According to ωB97X-D3(BJ), the gas-phase reaction HfCp2Cl2 + C6H5OH → Hf(OC6H5)CpCl2 + CpH (second reactant: a molecular model of a phenolic hydroxyl; surface modeled: an oxidised carbon mask, or a resist) has a d(Hf-C) for the reacting bond of reactant 1 of 2.48 Å, a Mayer bond order of the reacting Hf-C bond in the first reactant of 1.80, a Hirshfeld charge q_Hf in reactant 1 of 0.51 e, a length of the reacting H–O bond in the second reactant of 0.96 Å and a H–O Mayer bond order in the second reactant (reacting bond) of 0.96.